Crystal  Space group  Theory  Remark  Average DOS within approximately ±0.4 eV of the Fermi level [states/eV per atom]
Al2 Pd1  Fm-3m, No. 225  r2SCAN+SOC  doubtful  0.330